DFT results

[optB88-vdW] LaScMo10 (space group I4/mmm) (remark: doubtful: it includes the strain energy of another functional's geometry): ΔH_mix relative to ScMo₅ (P4/mmm) and LaMo₅ (P4/mmm) = 13.88 meV per atom